DFT results

pristine Mo(110), surface Mo atom (bonded to 10 Mo, and to F of the adsorbate; level with the adsorbate-free surface's top heavy atom; one of 5 alike) beside reacted SF4 (split into S (on Mo) and 4 × F (on Mo)), adsorption density 0.89 nm⁻²
functional: r2SCAN+rVV10
remark: other products may be lower
d_min(Mo–Mo): 2.54 Å
longest Mo-Mo bond distance: 3.16 Å
interatomic distance of the Mo-F bond (substrate to adsorbate): 2.11 Å